DFT results

With PBEsol+D3, we obtain for a V_Ga× center (site 7 of 8) in a sheet of Ga4Te2SeS (32-atom cell) (remark: doubtful) a total spin magnetic moment of the cell of 0.333 μB and a maximum local spin moment of 0.125 μB. With r2SCAN+rVV10, we obtain for a Zn_Pd center (site 4 of 5) in MnPd14Cu [P4/mmm] (1 in 28) (remark: doubtful) a total spin magnetic moment of the cell of 13.71 μB. With WC, we obtain for a V_O× center in LiMnO2 (lithium manganese dioxide) [Fddd] (32-atom cell) a total spin magnetic moment of the cell of 0.000 μB and a maximum local spin moment of 4.057 μB. With rVV10, we obtain for a N_S center in SrTlSCl [R3m] (1 in 7) a total spin magnetic moment of the cell of 1 μB. With r2SCAN, we obtain for a neutral Rb vacancy in RbClF [I4/mmm] (30-atom cell) a total spin magnetic moment of the cell of 1 μB and a maximum local spin moment of 0.074 μB. Calculations on an Ag_Se× center in AgAlSe2 (silver aluminium diselenide) [P-4m2] (32-atom cell) with r2SCAN+D3(BJ)-ATM yield a total spin magnetic moment of the cell of 1 μB and a maximum local spin moment of 0.116 μB. With PBEsol, we obtain for Sb substituting for Bi (site 1 of 2) in MnBi2GeS6 [R3] (1 in 6) (remark: not the ground state) a total spin magnetic moment of the cell of 9 μB and a maximum local spin moment of 2.725 μB. Calculations on a Fe_Sb center (3-fold site) in Sb2AsS2 [C2/m] (1 in 12) with vdW-DF-cx (remark: doubtful: the moment doesn't fit the electron count, so bands are partly filled on this k-mesh) yield a total spin magnetic moment of the cell of 4.152 μB and a maximum local spin moment of 3.322 μB. With PBE0, we obtain for a Cu_i× center in Zn3In2Se6 [P3m1] (33-atom cell) (remark: doubtful) a total spin magnetic moment of the cell of 0.500 μB and a maximum local spin moment of 0.032 μB. Calculations on a Pd_Be center in B3 beryllium telluride (1 in 27) with mBEEF (remark: doubtful) yield a total spin magnetic moment of the cell of 1.999 μB. Calculations on a Se_I center in InTeI [C2/m] (1 in 12) with rVV10 yield a total spin magnetic moment of the cell of 0.909 μB and a maximum local spin moment of 0.390 μB. Calculations on a Zn_Al center in AlSnO3 [P-31m] (1 in 6) with LDA yield a total spin magnetic moment of the cell of 1 μB and a maximum local spin moment of 0.119 μB. With OFR2, we obtain for a V_Bi× center (site 1 of 2) in Bi2InFeO6 [R3] (30-atom cell) a total spin magnetic moment of the cell of 12 μB and a maximum local spin moment of 3.893 μB. Calculations on a V_Al× center (site 3 of 3) in Ga2Al3As4Sb [Imm2] (30-atom cell) with PBEsol (remark: doubtful) yield a total spin magnetic moment of the cell of 0.211 μB and a maximum local spin moment of 0.031 μB. With MS0, we obtain for an Ir_Ta center in cubic perovskite potassium metatantalate (1 in 7) a total spin magnetic moment of the cell of 2 μB and a maximum local spin moment of 1.046 μB. Calculations on a P_S center (site 6 of 10) in ZrTi2Sn2S10 [P3m1] (1 in 30) with rVV10 (remark: doubtful) yield a total spin magnetic moment of the cell of 0.999 μB and a maximum local spin moment of 0.234 μB. Calculations on a V_H× center (5-fold site) in CsKPdH2 [I4mm] (25-atom cell) with MS-PBEl yield a total spin magnetic moment of the cell of 1 μB and a maximum local spin moment of 0.162 μB. With r2SCAN+D3(BJ)-ATM, we obtain for a V_As× center in KNa2AsS4 [I-42m] (32-atom cell) a total spin magnetic moment of the cell of 1 μB and a maximum local spin moment of 0.144 μB. Calculations on C substituting for N (site 2 of 4) in Ga2Al5N7 [Imm2] (2.86% C) with TASK yield a total spin magnetic moment of the cell of 0.998 μB and a maximum local spin moment of 0.349 μB. Calculations on K substituting for Sr in SrH2O2 [Pnma] (1 in 8) with MVS yield a total spin magnetic moment of the cell of 0.997 μB and a maximum local spin moment of 0.183 μB. Calculations on a Pt_Si center (site 1 of 2) in SiO2 (silicon(IV) oxide) [P2_12_12_1] (6.25% Pt) with PBEsol yield a total spin magnetic moment of the cell of 2 μB and a maximum local spin moment of 0.742 μB. Calculations on Cd substituting for Sc in ScIn2AlN4 [Amm2] (1 in 4) with MS-B86bl yield a total spin magnetic moment of the cell of 1 μB and a maximum local spin moment of 0.212 μB. With r2SCAN+D3(BJ), we obtain for a V_K× center (site 1 of 2) in RbK2SbBr6 [R3] (40-atom cell) a total spin magnetic moment of the cell of 1 μB and a maximum local spin moment of 0.051 μB. Calculations on a Pb_Ga center (site 3 of 3) in InGa3Al4Se8 [P3m1] (1 in 9) with r2SCAN+rVV10 (remark: doubtful) yield a total spin magnetic moment of the cell of 0.260 μB and a maximum local spin moment of 0.035 μB. Calculations on an Au_V center in tetragonal lanthanum orthovanadate [I4_1/amd] (1 in 6) with PBEsol yield a total spin magnetic moment of the cell of 2 μB and a maximum local spin moment of 0.386 μB. Calculations on Cu substituting for Si in B20 CoSi [P213] (1 in 16) with vdW-DF2 (remark: doubtful: the moment doesn't fit the electron count, so bands are partly filled on this k-mesh) yield a total spin magnetic moment of the cell of 2.52 μB and a maximum local spin moment of 0.232 μB. Calculations on an Ag_i× center in KAgRuCl6 [P312] (27-atom cell) with PBEsol yield a total spin magnetic moment of the cell of 5 μB and a maximum local spin moment of 0.947 μB. With WC, we obtain for a Se_Br center (3-fold site) in ordered Cs0.6Li0.4Br [Cm] (1 in 15) a total spin magnetic moment of the cell of 1 μB and a maximum local spin moment of 0.716 μB. Calculations on a Br_Se center (next to 3 Ag and 1 Cr) in SrAgCrSe3 [P2_1/m] (16.7% Br) with TPSS yield a total spin magnetic moment of the cell of 7 μB and a maximum local spin moment of 3.420 μB. Calculations on Sr substituting for Na (site 3 of 3) in Na5NpO6 [C2/m] (1 in 15) with PBEsol yield a total spin magnetic moment of the cell of 1 μB and a maximum local spin moment of 0.332 μB. Calculations on a V_Na× center (site 2 of 2) in Na2ZnO2 [P2_1/c] (40-atom cell) with r2SCAN yield a total spin magnetic moment of the cell of 0.934 μB and a maximum local spin moment of 0.083 μB. Calculations on a Co_Cu center in CuTa2O6 (copper(II) tantalate) [Imm2] (1 in 4) with N12 (remark: doubtful: the moment doesn't fit the electron count, so bands are partly filled on this k-mesh) yield a total spin magnetic moment of the cell of 4.111 μB and a maximum local spin moment of 2.560 μB.